Computed values

formula & case & functional & mean separation of the defect's nitrogen atom from 3 neighbouring nitrogen atoms [Å] & total spin moment m$_{spin}$ [Bohr magnetons] \\
\hline
wurtzite GaN & N$_{Ga}$, C3v-symmetric defect, net charge +1 & r2SCAN meta-GGA & 1.492 & 1 \\